Calculated properties

crystal & space group & case & method & remark & ionization energy [eV] & measured \\
\hline
Sn2PtS3Se3 & Cm & sheet, 2 layers & LDA & doubtful & 5.9 & - \\
ScGaAlN$_{3}$ & P3m1 & (11-20) slab, 4.8 Å thin film & PBEsol & - & 4.5 & - \\
As$_{4}$P$_{3}$Br$_{3}$ & Cm & nanosheet, 2L & PBEsol+D3 & doubtful & 5.0 & - \\
BN & P-6m2 & sheet, 4 layers & r2SCAN+rVV10 & doubtful & 6.1 & - \\
SnGeS$_{4}$ & I4$_{1}$/a & nanosheet, 2L & rev-vdW-DF2 & - & 5.7 & - \\
In$_{2}$AlPAs$_{2}$ & Cm & (010) slab, 4.1 Å thin film & HSE06@PBE & - & 5.8 & - \\
InSb-I & - & (110) slab, 7.0 Å thin film & PBEsol & - & 4.5 & ionisation energy 4.77 eV (single crystal, (110) face, photoelectric threshold) \\
InAl$_{4}$P$_{5}$ & R3m & (11-20) slab, 7.8 Å thin film & PBE & - & 5.7 & - \\
K2SnTe3 & Cmce & (001) surface, 4.4 Å film & PBE & - & 5.4 & - \\
VMoO$_{5}$ & P4/n & nanosheet, 1L & HSE06 & doubtful: this k-mesh is coarse for a metal & 7.7 & - \\
GaAlN$_{2}$ & - & slab cut parallel to the (11-20) plane, about 8 Å thick, with yttrium in place of the outermost aluminum & PW91 & - & 3.7 & - \\
Mg$_{3}$ICl$_{5}$ & P31m & nanosheet, 2L & r2SCAN+D3(BJ) & - & 7.5 & - \\
monoclinic KO$_{3}$Cl & - & (010) slab, 11.2 Å thin film & HSE06@PBE & - & 7.8 & - \\
Ga$_{2}$SeS & - & neutral sulfur vacancy in a sheet, supercell of 36 atoms & PBE & doubtful & 5.6 & - \\
SnGeSb$_{4}$Te$_{8}$ & C2/m & nanosheet, 1L & rev-vdW-DF2 & - & 4.9 & - \\
Ga3TeSe2 & - & sheet & revPBE+D3(BJ) & - & 5.4 & - \\
BeGePAs & R3m & (11-20) slab, 7.6 Å thin film & LDA & - & 5.3 & - \\
InBNSb & P3m1 & (11-20) slab, 7.2 Å thin film & PBEsol & - & 4.4 & - \\
Cs$_{2}$TeCl$_{6}$ & Fm-3m & (111) slab, 5.8 Å thin film & HSE06@PBE & - & 6.4 & - \\
Al$_{2}$PAs & R3m & (11-20) slab, 13.8 Å thin film & HSE06@PBE & - & 5.9 & - \\
CuPt-ordered GaAlAs$_{2}$ & - & (11-20) slab, 6.1 Å thin film & LDA & - & 5.4 & - \\
anatase HfO$_{2}$ & I4$_{1}$/amd & (001) slab, 5.2 Å thin film & r2SCAN & - & 6.1 & - \\
SnGeS$_{2}$ & Cm & (010) slab, 3.9 Å thin film & LDA & - & 5.0 & - \\
BiSbTe$_{3}$ & Cm & nanosheet, 2L & LDA & - & 5.1 & - \\
SiH & P-3m1 & sheet, 1 layer & rev-vdW-DF2 & - & 5.3 & - \\
Ga$_{2}$NAs & R3m & (11-20) slab, 3.6 Å thin film & PBE & - & 5.4 & - \\
hexagonal-diamond Ge & P6$_{3}$/mmc & (10-11) slab, 10.7 Å layer with hydrogen surface passivation & PBEsol & - & 4.4 & - \\
CsNa$_{2}$BO$_{3}$ & - & slab cut parallel to the (100) plane, about 9 Å thick, with sulfur in place of the outermost oxygen & PBE & - & 3.3 & - \\
NaLaO$_{2}$ & I4$_{1}$/amd & (110) slab, 5.1 Å thin film & HSEsol & - & 3.9 & - \\
In$_{4}$NP$_{2}$As & R3m & (11-20) slab, 10.1 Å thin film & PBEsol & - & 5.1 & - \\
rutile GeO2 & P42/mnm & (001) surface, 7.2 Å film & PBEsol & - & 7.0 & - \\
HgCdSe2 & P3m1 & (11-20) surface, 6.6 Å film & PBE & - & 5.7 & - \\